formula & space group & case & theory & result \\
\hline
Cd$_{2}$SSe & I2$_{1}$2$_{1}$2$_{1}$ & under biaxial strain of -1% in the (001) plane & PET-OMat-S (machine-learned potential) & ΔE vs. the undeformed cell 0.840 meV per atom; avg. in-plane stress (+ = tension) -0.472 GPa \\
Sc$_{5}$Al$_{3}$N$_{8}$ & R$\bar{3}$m & under uniaxial strain of -1.5% in the [1$\bar{1}$00] direction & r²SCAN & ΔE vs. the undeformed cell 3.056 meV per atom; tension-positive uniaxial stress -6.223 GPa \\
NbRuO$_{4}$ & Cmmm & under biaxial strain of -0.5% in the (010) plane & r²SCAN & ΔE vs. the undeformed cell 1.343 meV per atom; avg. in-plane stress (+ = tension) -3.434 GPa \\
In$_{3}$Al$_{3}$P$_{4}$As$_{2}$ & Cm & under biaxial strain of +1.6% in the (010) plane & PET-OMat-S+D3(BJ) (machine-learned potential) & ΔE vs. the undeformed cell 5.227 meV per atom; avg. in-plane stress (+ = tension) 2.185 GPa \\